fluorinated α-Al2O3(0001), θ(F) = 15.3 nm⁻², reaction Al(CH3COO)3* → Al vacancy + Al(CH3COO)3(g) at a top Al atom (originally bonded to 3 O and 3 F), periodic surface cell, 1.37 nm² in area by rev-vdW-DF2//r2SCAN+rVV10 (remark: not checked against measurements) → energy required for desorption of the etch product 2.53 eV
ZrF4 in the amorphous phase, reaction Zr(PMe3)2* + 4 F* → Zr vacancy + ZrF4(PMe3)2(g) at a top Zr atom (originally bonded to 6 F), periodic surface cell, 1.39 nm² in area by ωB97M-V//r2SCAN+rVV10 (remark: not checked against measurements; a state may be metastable; one site of one small amorphous model) → energy required for desorption of the etch product 3.79 eV
HfO2(-111) (monoclinic, fluorinated surface, 18.3 F/nm²), reaction Hf(OiPr)3* + F* → Hf vacancy + HfF(OiPr)3(g) at a top Hf atom (originally bonded to 6 F; already out on the surface, 6.3 Å from its lattice site), surface: rebuilt, cell area: 1.31 nm² by ωB97M-V//r2SCAN+rVV10 (remark: not checked against measurements; includes a rearrangement of the surface; the surface has many rebuilt forms, and lower ones may exist; the surface is metastable, as it has a lower form) → energy required for desorption of the etch product 3.79 eV
CaF2(111), reaction CaH2* → Ca vacancy + CaH2(g) at a top Ca atom (originally bonded to 7 F), 1.52 nm² cell by r2SCAN+rVV10 (remark: not checked against measurements) → energy required for desorption of the etch product 6.15 eV
CuCl(110) surface, reaction Cu(SMe2)2* + Cl* → Cu vacancy + CuCl(SMe2)2(g) at a top Cu atom (originally bonded to 3 Cl), periodic surface cell, 1.60 nm² in area by rev-vdW-DF2//r2SCAN+rVV10 (remark: not checked against measurements; the whole slab distorted, so it may not be the real surface) → energy required for desorption of the etch product 1.96 eV
YF3(010) with one added YF3 unit, reaction Y(CH3)3* → Y(CH3)3(g) at the added Y atom (originally bonded to 6 F), 1.66 nm² cell by rev-vdW-DF2//r2SCAN+rVV10 (remark: not checked against measurements) → energy required for desorption of the etch product 2.22 eV
β-PbF2 (111) facet, reaction PbI2* → Pb vacancy + PbI2(g) at a top Pb atom (originally bonded to 7 F), periodic surface cell, 1.35 nm² in area by r2SCAN+rVV10 (remark: not checked against measurements; may include a rearrangement of the surface; the vacancy's form may be peculiar to r2SCAN+rVV10) → energy required for desorption of the etch product 2.73 eV
ZnF2(110) surface, reaction Zn(CF3COO)2* → Zn vacancy + Zn(CF3COO)2(g) at a top Zn atom (originally bonded to 5 F), periodic surface cell, 1.65 nm² in area by RPBE//r2SCAN+rVV10 (remark: not checked against measurements; a state may be metastable) → energy required for desorption of the etch product 0.70 eV
HfF4 (100) with one HfF4 unit added, reaction Hf(NMe2)2* + 2 F* → HfF2(NMe2)2(g) at the added Hf atom (originally bonded to 6 F), periodic surface cell, 1.52 nm² in area by r2SCAN+rVV10 (remark: not checked against measurements) → energy required for desorption of the etch product 2.49 eV
SnF4(001) surface, reaction Sn(NH2)* + 3 F* → Sn vacancy + SnF3(NH2)(g) at a top Sn atom (originally bonded to 6 F), periodic surface cell, 1.65 nm² in area by HSE06-D3(BJ)//r2SCAN+rVV10 (remark: not checked against measurements) → energy required for desorption of the etch product 4.32 eV
clean (101) surface of anatase TiO2, reaction Ti(CF3COO)4* + 4 H* (on O) → Ti vacancy holding 4 H + Ti(CF3COO)4(g) at a top Ti atom (originally bonded to 5 O), periodic surface cell, 1.55 nm² in area by rev-vdW-DF2//r2SCAN+rVV10 (remark: not checked against measurements; a state may be metastable; the last uptake includes an O atom's return to its site) → energy required for desorption of the etch product 3.65 eV
LaCl3(10-10), reaction La(OH)* + 2 Cl* → La vacancy + LaCl2(OH)(g) at a top La atom (originally bonded to 8 Cl), 1.96 nm² cell by rev-vdW-DF2//r2SCAN+rVV10 (remark: not checked against measurements) → energy required for desorption of the etch product 4.63 eV
AlF3 in the amorphous phase, reaction Al(py)2* + 3 F* → Al vacancy + AlF3(py)2(g) (py = pyridine) at a top Al atom (originally bonded to 5 F), periodic surface cell, 1.39 nm² in area by ωB97M-V//r2SCAN+rVV10 (remark: not checked against measurements; a state may be metastable; one site of one small amorphous model) → energy required for desorption of the etch product 4.40 eV
bare r-SnO2(110) (r = rutile), reaction Sn(OiPr)4* + 4 H* (on O) → Sn vacancy holding 4 H + Sn(OiPr)4(g) at a top Sn atom (originally bonded to 5 O), periodic surface cell, 1.29 nm² in area by RPBE//r2SCAN+rVV10 (remark: not checked against measurements; a state may be metastable; sensitive to the slab's thickness) → energy required for desorption of the etch product -0.32 eV
LaF3(0001) surface, reaction La(CF3COO)2* + F* → La vacancy + LaF(CF3COO)2(g) at a top La atom (originally bonded to 9 F), periodic surface cell, 1.33 nm² in area by ωB97M-V//r2SCAN+rVV10 (remark: not checked against measurements) → energy required for desorption of the etch product 6.81 eV